DFT results

Compound	Symmetry	Theory	Result
orthorhombic VCr2C2 (vanadium chromium carbide)	Cmcm, no. 63	r²SCAN	ρ 6.24 g/cm³
anti-Ruddlesden–Popper Ba4As2O	I4/mmm, no. 139	r2SCANh	magnetic moment per atom 0.00 μB per atom
tetragonal Ba2ThMoO6 (barium thorium molybdenum oxide)	I4/m, no. 87	r²SCAN	formation energy from the elements -3.07 eV/atom
trigonal BaGaSn intermetallic	P3m1, no. 156	r²SCAN	ρ 5.64 g/cm³; formation energy with respect to competing phases 9 meV/atom; cohesive energy of the solid 3.38 eV/atom; electronic density of states at the Fermi level N(EF) 0.43 per eV per atom
tetragonal ZrMoF6 (zirconium molybdenum fluoride)	I4/mmm, no. 139	r²SCAN	magnetic moment per atom 0.00 μB per atom
monoclinic RhPdBi4 intermetallic	Cm, no. 8	r²SCAN	K0 47 GPa
hexagonal RbBePO4 (rubidium beryllium phosphate)	P6_3, no. 173	r2SCAN+rVV10	magnetic moment per atom 0.00 μB per atom
Fe3CrO6	Cm	r2SCAN+U	largest local moment 3.90 μB; μ_0M_s 0.21 T; E(lowest non-FM order) − E(FM) -190 meV per magnetic atom